Simulation summary

Calculations on Si-C bond breaking in the Si(OH)₃-C(SiH₃)₃ model cluster for SiC or SiCO (etchant: HF, solvent: water) (3 additional explicit H₂O, etchant at 1 mol L⁻¹, associative reaction path) with B3LYP-D4/C-PCM (remark: this method missed its lab check; rough, as its top isn't a saddle) yield a Gibbs free energy at 25 °C of the upper point relative to the lower point (points taken from the ωB97M-V barrier) of 116.8 kJ mol⁻¹.
Calculations on the Si–N bond-breaking reaction of Si(NH₂)₃-N(SiH₃)₂ (a cluster representing silicon nitride) with HF and HCl in water (associative reaction path, 1 M etchant as a preformed complex, 3 added explicit waters) with B3LYP-D4/C-PCM (remark: this method missed its lab check; probably overstates the barrier, as another protonated group would leave first; ωB97M-V's Si-N barriers are far below those from measured etch rates) yield a Gibbs free energy at 25 °C of the upper point relative to the lower point (points taken from the ωB97M-V barrier) of 79.1 kJ mol⁻¹.
Calculations on the aqueous cleavage of the Si-O bond of Si(CH=CH2)(OH)2-OSiH3 (a cluster model of a low-k film or a silane's monolayer) by HF with H3O⁺ (associative reaction path, 1 M etchant as a preformed complex, 3 added explicit waters) with B3LYP-D4/C-PCM (remark: this method missed its lab check) yield a Gibbs free energy at 25 °C of the upper point relative to the lower point (points taken from the ωB97M-V barrier) of 70.0 kJ mol⁻¹.
Calculations on the aqueous cleavage of the In-O bond of In(OH)2(H2O)-OSi(OH)3 (a cluster model of a silicate of In) by water (3 further explicit waters, in pure water, hydrolysis) with B3LYP-D4/C-PCM (remark: this method missed its lab check; the metal has fewer neighbors than in many solids, so may react far more easily than its film; the metal may hold too few waters; ωB97M-V's barriers on metals are below measured ones; forms with a further bridge, which can be much lower, were left out) yield a Gibbs free energy at 25 °C of the upper point relative to the lower point (points taken from the ωB97M-V barrier) of 35.8 kJ mol⁻¹.
With B3LYP-D4/C-PCM, we obtain for Si–O bond cleavage in Si(OH)₃-OZr(OH)₃ (zirconium silicate cluster model) by H₃PO₄ in aqueous solution (3 additional explicit H₂O, etchant at 1 mol L⁻¹, associative reaction path) (remark: this method missed its lab check; the metal has fewer neighbors than in many solids, so may react far more easily than its film; the metal may hold too few waters; forms with a further bridge, which can be much lower, were left out) a Gibbs free energy at 25 °C of the upper point relative to the lower point (points taken from the ωB97M-V barrier) of 76.6 kJ mol⁻¹.
With B3LYP-D4/C-PCM, we obtain for NH₂O⁻-mediated Si–O bond scission in the SiO₂ model cluster Si(OH)₃-OSiH₃ in water (3 additional explicit H₂O, etchant at 1 mol L⁻¹, associative reaction path) (remark: this method missed its lab check) a Gibbs free energy at 25 °C of the upper point relative to the lower point (points taken from the ωB97M-V barrier) of 79.4 kJ mol⁻¹.
With B3LYP-D4/C-PCM, we obtain for the aqueous cleavage of the Zr-N bond of ZrF3-NHZr(OH)3 (a cluster model of the oxidised surface of a nitride of Zr) by HF (3 further explicit waters, etchant at 1 mol/L, a path on which the metal first binds the new group) (remark: this method missed its lab check; the metal has fewer neighbors than in many solids, so may react far more easily than its film; the metal may hold too few waters; ωB97M-V's barriers on metals are below measured ones; forms with a further bridge, which can be much lower, were left out) a Gibbs free energy at 25 °C of the upper point relative to the lower point (points taken from the ωB97M-V barrier) of 56.7 kJ mol⁻¹.
With B3LYP-D4/C-PCM, we obtain for the aqueous cleavage of the Ge-N bond of Ge(OH)3-NHGe(OH)3 (a cluster model of the oxidised surface of a nitride of Ge) by HF2⁻ (3 further explicit waters, etchant at 1 mol/L, associative path) (remark: this method missed its lab check) a Gibbs free energy at 25 °C of the upper point relative to the lower point (points taken from the ωB97M-V barrier) of 33.2 kJ mol⁻¹.
With B3LYP-D4/C-PCM, we obtain for the aqueous cleavage of the Si-O bond of Si(OH)-O at a bridgehead of the cage Si(OSiH2O)3SiH (a cluster model of SiO2) by H3PO4 (3 further explicit waters, etchant at 1 mol/L, associative path) (remark: this method missed its lab check) a Gibbs free energy at 25 °C of the upper point relative to the lower point (points taken from the ωB97M-V barrier) of 67.4 kJ mol⁻¹.
Calculations on Si–N bond cleavage by H2O, aided by H₂PO₄⁻(aq), in the SiF₃-N(SiH₃)₂ cluster model of silicon nitride (3 additional explicit H₂O, etchant at 1 mol L⁻¹, associative reaction path) with B3LYP-D4/C-PCM (remark: this method missed its lab check; another path, with a much lower barrier, may be taken instead; ωB97M-V's Si-N barriers are far below those from measured etch rates) yield a Gibbs free energy at 25 °C of the upper point relative to the lower point (points taken from the ωB97M-V barrier) of 52.1 kJ mol⁻¹.
With B3LYP-D4/C-PCM, we obtain for the aqueous cleavage of the Si-N bond of Si(NH2)3-NH2 (a cluster model of silicon nitride) by water (helped by H2SO4) (3 further explicit waters, etchant at 1 mol/L, its parts already together, associative path) (remark: this method missed its lab check; ωB97M-V's Si-N barriers are far below those from measured etch rates) a Gibbs free energy at 25 °C of the upper point relative to the lower point (points taken from the ωB97M-V barrier) of 34.3 kJ mol⁻¹.
Calculations on the aqueous cleavage of the Si-Si bond of SiH(SiH3)(OH)-SiH3 (a cluster model of silicon) by HF2⁻ (3 further explicit waters, etchant at 1 mol/L, associative path) with B3LYP-D4/C-PCM (remark: this method missed its lab check) yield a Gibbs free energy at 25 °C of the upper point relative to the lower point (points taken from the ωB97M-V barrier) of 86.8 kJ mol⁻¹.
With B3LYP-D4/C-PCM, we obtain for the breaking of the Al-O bond in [Al(OH)₃-OSi(OH)₃]⁻ (a model cluster for aluminum silicate) by HF in aqueous solution (extra explicit waters: 3, etchant: 1 M, path: new group binds to the metal first) (remark: this method missed its lab check; the metal has fewer neighbors than in many solids, so may react far more easily than its film; the metal may hold too few waters; ωB97M-V's barriers on metals are below measured ones; forms with a further bridge, which can be much lower, were left out) a Gibbs free energy at 25 °C of the upper point relative to the lower point (points taken from the ωB97M-V barrier) of 67.9 kJ mol⁻¹.
With B3LYP-D4/C-PCM, we obtain for the aqueous cleavage of the Si-Si bond of Si(SiH3)F2-SiH3 (a cluster model of silicon) by water (3 further explicit waters, in pure water, associative path) (remark: this method missed its lab check) a Gibbs free energy at 25 °C of the upper point relative to the lower point (points taken from the ωB97M-V barrier) of 95.8 kJ mol⁻¹.
Calculations on NH₃-mediated Ga–O bond hydrolysis in Ga(OH)₂(H₂O)–OGa(OH)₂(H₂O) (Ga₂O₃ cluster model) in water (hydrolytic pathway, 1 M etchant, 3 added explicit waters) with B3LYP-D4/C-PCM (remark: this method missed its lab check; the metal has fewer neighbors than in many solids, so may react far more easily than its film; the metal may hold too few waters; ωB97M-V's barriers on metals are below measured ones; forms with a further bridge, which can be much lower, were left out) yield a Gibbs free energy at 25 °C of the upper point relative to the lower point (points taken from the ωB97M-V barrier) of 38.1 kJ mol⁻¹.
Calculations on the aqueous cleavage of the Si-C bond of Si(CH2SiH3)(OH)2-CH2SiH3 (a cluster model of SiC or SiCO) by water (helped by H2PO4⁻) (3 additional explicit water molecules, 1 M etchant, dissociative pathway) with B3LYP-D4/C-PCM (remark: this method missed its lab check) yield a Gibbs free energy at 25 °C of the upper point relative to the lower point (points taken from the ωB97M-V barrier) of 143.7 kJ mol⁻¹.
Calculations on the aqueous cleavage of the Ge-O bond of GeH3-OH by HF2⁻ (3 further explicit waters, etchant at 1 mol/L, associative path) with B3LYP-D4/C-PCM (remark: this method missed its lab check; rough, as its top isn't a saddle) yield a Gibbs free energy at 25 °C of the upper point relative to the lower point (points taken from the ωB97M-V barrier) of 54.5 kJ mol⁻¹.
With B3LYP-D4/C-PCM, we obtain for H₂SO₄-assisted hydrolysis of the Si–O bond in Si(CH₃)(OH)₂-OSiH₃ (a low-k organosilicate cluster model) in aqueous solution (associative reaction path, 1 M etchant as a preformed complex, 3 added explicit waters) (remark: this method missed its lab check) a Gibbs free energy at 25 °C of the upper point relative to the lower point (points taken from the ωB97M-V barrier) of 82.9 kJ mol⁻¹.
Calculations on the Hf(OH)₃-NHHf(OH)₃ + HCl reaction in water (Hf–N cleavage, cluster model of an oxidized Hf nitride surface) (3 more waters included explicitly, 1 mol dm⁻³ etchant with its components already associated, metal first takes up the new ligand) with B3LYP-D4/C-PCM (remark: this method missed its lab check; the metal has fewer neighbors than in many solids, so may react far more easily than its film; the metal may hold too few waters; ωB97M-V's barriers on metals are below measured ones; forms with a further bridge, which can be much lower, were left out) yield a Gibbs free energy at 25 °C of the upper point relative to the lower point (points taken from the ωB97M-V barrier) of 53.8 kJ mol⁻¹.
With B3LYP-D4/C-PCM, we obtain for the wet-etch step in which HF and H₃O⁺ in water jointly break the Si-O bond of the SiO₂ cluster model Si(OH)₂F-OSiH₃ (associative reaction path, 1 M etchant as a preformed complex, 3 added explicit waters) (remark: this method missed its lab check) a Gibbs free energy at 25 °C of the upper point relative to the lower point (points taken from the ωB97M-V barrier) of 55.1 kJ mol⁻¹.
Calculations on the aqueous oxidation of the Si-Si bond of SiH2F-SiH3 (a cluster model of silicon) by HO2⁻ (3 further explicit waters, etchant at 1 mol/L, multistep oxidation) with B3LYP-D4/C-PCM (remark: this method missed its lab check) yield a Gibbs free energy at 25 °C of the upper point relative to the lower point (points taken from the ωB97M-V barrier) of 23.0 kJ mol⁻¹.
With B3LYP-D4/C-PCM, we obtain for In–P hydrolysis (cluster: In(OH)₂(H₂O)-PH₂, model for: InP, reagent and solvent: water) (hydrolysis in pure water, 3 additional explicit water molecules) (remark: this method missed its lab check; rough, as its top isn't a saddle; the metal has fewer neighbors than in many solids, so may react far more easily than its film; the metal may hold too few waters; ωB97M-V's barriers on metals are below measured ones) a Gibbs free energy at 25 °C of the upper point relative to the lower point (points taken from the ωB97M-V barrier) of 102.8 kJ mol⁻¹.
Calculations on the breaking of the Ge-Si bond in a cluster model of SiGe, Ge(OH)₃-SiH₃, on reaction with F⁻ in the aqueous phase (3 additional explicit H₂O, etchant at 1 mol L⁻¹, associative reaction path) with B3LYP-D4/C-PCM (remark: this method missed its lab check; ωB97M-V's barriers for Ge and SiGe are far above those from measured etch rates) yield a Gibbs free energy at 25 °C of the upper point relative to the lower point (points taken from the ωB97M-V barrier) of 166.4 kJ mol⁻¹.
Calculations on Si–O bond scission by HF₂⁻(aq) in the As-doped oxide cluster model SiF₃-OAs(OH)₂ (3 additional explicit H₂O, etchant at 1 mol L⁻¹, associative reaction path) with B3LYP-D4/C-PCM (remark: this method missed its lab check) yield a Gibbs free energy at 25 °C of the upper point relative to the lower point (points taken from the ωB97M-V barrier) of 36.1 kJ mol⁻¹.
With B3LYP-D4/C-PCM, we obtain for the oxidation of the Ge–H bond in the SiGe cluster model GeH(SiH₃)(OH)–H by H₂O₂ in aqueous solution (microsolvated by 3 additional waters, 1 mol/L etchant, concerted oxidation) (remark: this method missed its lab check; B3LYP-D4 and ωB97M-V disagree, so the saddle may be misplaced; ωB97M-V's barriers for Ge and SiGe are far above those from measured etch rates) a Gibbs free energy at 25 °C of the upper point relative to the lower point (points taken from the ωB97M-V barrier) of 114.3 kJ mol⁻¹.
With B3LYP-D4/C-PCM, we obtain for Si-O hydrolysis of Si(OH)₃-OZr(OH)₃ (Zr silicate cluster) aided by H₃PO₄(aq) (3 additional explicit H₂O, etchant at 1 mol L⁻¹, associative reaction path) (remark: this method missed its lab check; the metal has fewer neighbors than in many solids, so may react far more easily than its film; the metal may hold too few waters; forms with a further bridge, which can be much lower, were left out) a Gibbs free energy at 25 °C of the upper point relative to the lower point (points taken from the ωB97M-V barrier) of 102.0 kJ mol⁻¹.
With B3LYP-D4/C-PCM, we obtain for the aqueous cleavage of the Si-Cl bond of Si(OSiH3)2(OH)-Cl (a cluster model of SiO2 with leftover Cl) by water (3 further explicit waters, in pure water, associative path) (remark: this method missed its lab check) a Gibbs free energy at 25 °C of the upper point relative to the lower point (points taken from the ωB97M-V barrier) of 47.4 kJ mol⁻¹.
Calculations on the aqueous cleavage of the Si-O bond of Si(OH)2(O⁻)-OSiH3 (a cluster model of SiO2 in an alkali) by HF2⁻ (3 additional explicit H₂O, etchant at 1 mol L⁻¹, associative reaction path) with B3LYP-D4/C-PCM (remark: this method missed its lab check; continuum solvation is poor at so high a charge) yield a Gibbs free energy at 25 °C of the upper point relative to the lower point (points taken from the ωB97M-V barrier) of 77.7 kJ mol⁻¹.
Calculations on the reaction of the OH⁻ ion with GeH₂(SiH₃)-H (a cluster model of SiGe) in water that breaks the Ge-H bond (direct mechanism with no adduct intermediate, 3 additional explicit waters, etchant concentration 1 mol/L) with B3LYP-D4/C-PCM (remark: this method missed its lab check; ωB97M-V's barriers for Ge and SiGe are far above those from measured etch rates) yield a Gibbs free energy at 25 °C of the upper point relative to the lower point (points taken from the ωB97M-V barrier) of 125.8 kJ mol⁻¹.
With B3LYP-D4/C-PCM, we obtain for the aqueous cleavage of the Si-C bond of Si(OH)3-CH(SiH3)2 (a cluster model of SiC or SiCO) by HF2⁻ (3 further explicit waters, etchant at 1 mol/L, associative path) (remark: this method missed its lab check) a Gibbs free energy at 25 °C of the upper point relative to the lower point (points taken from the ωB97M-V barrier) of 135.4 kJ mol⁻¹.
Calculations on OH⁻-mediated Sn–O bond scission in the SnO₂ model cluster Sn(OH)₃-OSn(OH)₃ in water (hydrolytic pathway, 1 M etchant, 4 added explicit waters) with B3LYP-D4/C-PCM (remark: this method missed its lab check; the metal has fewer neighbors than in many solids, so may react far more easily than its film; the metal may hold too few waters; ωB97M-V's barriers on metals are below measured ones; forms with a further bridge, which can be much lower, were left out) yield a Gibbs free energy at 25 °C of the upper point relative to the lower point (points taken from the ωB97M-V barrier) of 46.3 kJ mol⁻¹.
With B3LYP-D4/C-PCM, we obtain for the aqueous cleavage of the Ge-O bond of GeH2(GeH3)-OH (a cluster model of germanium) by HF with H3O⁺ (associative reaction path, 1 M etchant as a preformed complex, 3 added explicit waters) (remark: this method missed its lab check; rough, as its top isn't a saddle) a Gibbs free energy at 25 °C of the upper point relative to the lower point (points taken from the ωB97M-V barrier) of 8.4 kJ mol⁻¹.